Task: estimate the r2SCAN+rVV10 result for a (20$\bar{2}$5)-oriented surface of LiNbO3-type PbZnO$_3$ (remark: may be polar).
Answer: γ$_{surf}$ 1.57 J m⁻²

Task: estimate the r2SCAN meta-GGA result for a (112)-oriented surface of ErMo$_2$Al$_4$ (space group I4/mmm).
Answer: γ$_{surf}$ 1.95 J m⁻²

Q: What does r2SCAN meta-GGA give for a (110)-oriented surface of orthorhombic Ni$_3$(AsO$_4$)$_2$?
A: The γ$_{surf}$ is 1.21 J m⁻².

Task: estimate the r2SCAN+rVV10 result for a (210)-oriented surface of Si$_7$C (space group P$\bar{4}$3m).
Answer: γ$_{surf}$ 1.47 J m⁻²